r²SCAN+rVV10 predicts that the band of the Hf-Cl stretch of Cl bonded to Hf (2 modes per cell) at the reacting site after the step O-H* + HfCl4 → O-HfCl3* + HCl on Si(100)-(2×1) surface made up of H–Si–Si–OH dimers with all OH groups on one side of the row (cell area 1.2 nm²) (remark: the product may have lower forms) has a harmonic wavenumber (intensity-weighted mean) of 364 cm-1 and a harmonic wavenumber with D in place of H of 362 cm-1.